formula  space group  system  theory  result
manganese(II) hexafluorotitanate  Fm-3m  -1% uniaxial strain along [111]  PBEsol  lowest ω_opt(Γ) (< 0 if imaginary) -32.72 cm^-1
MgSr2O2ClBr  I4mm  -  PBEsol  volume per atom 18.6 Å^3/atom